First-principles data

[GGA-PBEsol] NiAs-type CrTe (P63/mmc), no spin (remark: doubtful): total energy with respect to the ferromagnetically initialized calculation = 280.7 meV per Cr atom
[AM05] AgCrS2 (#160), NM calculation (remark: doubtful: it includes the strain energy of another functional's geometry): total energy with respect to the ferromagnetically initialized calculation = 495.6 meV per Cr atom
[rSCAN] CuAl2-type CrSb2 (I4/mcm), spins alternating (110) planes (remark: doubtful: it includes the strain energy of another functional's geometry): total energy with respect to the ferromagnetically initialized calculation = 0.74 meV per Cr atom
[GGA-PBEsol] NiAs-type CrSb, AFM, alternating (0001) planes (remark: doubtful: it includes the strain energy of another functional's geometry): total energy with respect to the ferromagnetically initialized calculation = -122.6 meV per Cr atom
[GGA-PBE] spinel CdCr2S4 (#227), AFM, alternating (001) planes (remark: doubtful: it includes the strain energy of another functional's geometry): total energy with respect to the ferromagnetically initialized calculation = 55.30 meV per Cr atom
[GGA-PBE] LiCaCrF6 (P-31c), spins alternating (0001) planes (remark: doubtful: it includes the strain energy of another functional's geometry): total energy with respect to the ferromagnetically initialized calculation = -0.23 meV per Cr atom
[GGA-PBE] InCrO3 (#33), NM calculation: total energy with respect to the ferromagnetically initialized calculation = 1376 meV per Cr atom
[GGA-PBEsol] CrAu4 (I4/m), spins alternating (001) planes (remark: doubtful: it includes the strain energy of another functional's geometry): total energy with respect to the ferromagnetically initialized calculation = -123.1 meV per Cr atom
[GGA-PBE] BaCaCr2O6 (#123), AFM, alternating (001) planes (remark: doubtful: it includes the strain energy of another functional's geometry): total energy with respect to the ferromagnetically initialized calculation = -76.40 meV per Cr atom
[r²SCAN] CrTaNbC3 (Amm2), no spin (remark: doubtful: it includes the strain energy of another functional's geometry): total energy with respect to the ferromagnetically initialized calculation = 842.5 meV per Cr atom
[PBEsol+U] CrNbO4 (#65), NM calculation (remark: doubtful: it includes the strain energy of another functional's geometry): total energy with respect to the ferromagnetically initialized calculation = 2731 meV per Cr atom
[vdW-DF-cx] CrTaTe4 (#10), AFM, alternating (010) planes (remark: doubtful: it includes the strain energy of another functional's geometry): total energy with respect to the ferromagnetically initialized calculation = -30.02 meV per Cr atom
[PBEsol+U] MgCdCr4Se8 (#216), AFM, alternating (001) planes (remark: doubtful: it includes the strain energy of another functional's geometry): total energy with respect to the ferromagnetically initialized calculation = 63.52 meV per Cr atom
[WC] TaCrN2 (#156), NM calculation (remark: doubtful: it includes the strain energy of another functional's geometry): total energy with respect to the ferromagnetically initialized calculation = 68.97 meV per Cr atom
[GGA-PBEsol] CrSi (#194), AFM, alternating (11-20) planes (remark: doubtful: it includes the strain energy of another functional's geometry): total energy with respect to the ferromagnetically initialized calculation = 5.06 meV per Cr atom
[optB88-vdW] YCrGe3 (P63/mmc), spins alternating (0001) planes (remark: doubtful: it includes the strain energy of another functional's geometry): total energy with respect to the ferromagnetically initialized calculation = 115.4 meV per Cr atom
[GGA-PBE] HfTa3Cr2C6 (#5), AFM, alternating (001) planes (remark: doubtful: it includes the strain energy of another functional's geometry): total energy with respect to the ferromagnetically initialized calculation = 41.14 meV per Cr atom
[LDA] LaCrGe3 (P63/mmc), spins alternating (0001) planes (remark: doubtful: it includes the strain energy of another functional's geometry): total energy with respect to the ferromagnetically initialized calculation = 126.6 meV per Cr atom
[GGA-PBE] CrNb3S6 (#182), AFM, alternating (0001) planes (remark: doubtful: it includes the strain energy of another functional's geometry): total energy with respect to the ferromagnetically initialized calculation = 41.33 meV per Cr atom
[PBEsol+U] spinel CdCr2O4, AFM, alternating (001) planes (remark: doubtful: it includes the strain energy of another functional's geometry): total energy with respect to the ferromagnetically initialized calculation = 20.93 meV per Cr atom
[PBEsol+U] zincochromite (ZnCr2O4), AFM, alternating (001) planes (remark: doubtful: it includes the strain energy of another functional's geometry): total energy with respect to the ferromagnetically initialized calculation = -12.72 meV per Cr atom
[revPBE] CrTe2 (Pa-3), spins alternating (111) planes (remark: doubtful: it includes the strain energy of another functional's geometry): total energy with respect to the ferromagnetically initialized calculation = 20.31 meV per Cr atom
[GGA-PBE] LaCrO3 (#62), NM calculation: total energy with respect to the ferromagnetically initialized calculation = 1085 meV per Cr atom
[GGA-PBE] MgCr4O8 (F-43m), no spin: total energy with respect to the ferromagnetically initialized calculation = 493.1 meV per Cr atom
[GGA-PBE] CrNbN2 (#187), AFM, alternating (10-10) planes (remark: doubtful: it includes the strain energy of another functional's geometry): total energy with respect to the ferromagnetically initialized calculation = -27.79 meV per Cr atom
[GGA-PBEsol] LiCr3O8 (#58), NM calculation: total energy with respect to the ferromagnetically initialized calculation = 241.1 meV per Cr atom
[GGA-PBEsol] CrSBr (Pmmn), spins alternating (010) planes (remark: doubtful: it includes the strain energy of another functional's geometry): total energy with respect to the ferromagnetically initialized calculation = 62.05 meV per Cr atom
[PBE+U] ScCrO3 (#161), NM calculation (remark: doubtful: it includes the strain energy of another functional's geometry): total energy with respect to the ferromagnetically initialized calculation = 2743 meV per Cr atom
[r2SCAN+rVV10] LiCrSi2O6 pyroxene (#15), NM calculation: total energy with respect to the ferromagnetically initialized calculation = 2581 meV per Cr atom